First-principles data

compound, method, result
HfSe2 on WSSe, r2SCAN+rVV10 with HSE06 band edges, CBO (HfSe2 relative to WSSe) -1.40 eV
MgPSe3 on MoSeS, r2SCAN+rVV10 with HSE06 band edges, CBO (MgPSe3 relative to MoSeS) 0.785 eV
LaOI/phosphorene heterobilayer, r2SCAN+rVV10 with HSE06 band edges, CBO (LaOI relative to phosphorene) 1.33 eV
MoTe2/Mo0.75W0.25Te2 heterobilayer, r2SCAN+rVV10 with HSE06 band edges, CBO (MoTe2 relative to Mo0.75W0.25Te2) -0.0678 eV
WTe2 on PtSe2, r2SCAN+rVV10 with HSE06 band edges, CBO (WTe2 relative to PtSe2) 0.395 eV
GaS/MgAl2Se4 heterobilayer, r2SCAN+rVV10 with HSE06 band edges, CBO (GaS relative to MgAl2Se4) -0.226 eV
ZrSe2/PtTeSe heterobilayer, r2SCAN+rVV10 with HSE06 band edges, CBO (ZrSe2 relative to PtTeSe) -0.353 eV
ScOBr/PbBi2Te4 heterobilayer, r2SCAN+rVV10 with HSE06 band edges, CBO (ScOBr relative to PbBi2Te4) 1.67 eV
ZrS2 on SnSe2, r2SCAN+rVV10 with HSE06 band edges, CBO (ZrS2 relative to SnSe2) 0.0727 eV
WTeSe/MoS2 heterobilayer, r2SCAN+rVV10 with HSE06 band edges, CBO (WTeSe relative to MoS2) 0.245 eV
CaI2 on HfS3, r2SCAN+rVV10 with HSE06 band edges, CBO (CaI2 relative to HfS3) 2.19 eV
Mo0.75W0.25Te2/MoTeSe heterobilayer, r2SCAN+rVV10 with HSE06 band edges, CBO (Mo0.75W0.25Te2 relative to MoTeSe) 0.429 eV